Computed values

Crystal	Space group	Theory	Result
Na2SrSiO4	I-42m	evGW@r²SCAN	calculated Eg 7.48 eV
orthorhombic FeCd₂	Cmcm	DFT-r2SCAN	minimum optical phonon frequency ω_min at the Γ point (imaginary modes negative) 33.78 cm⁻¹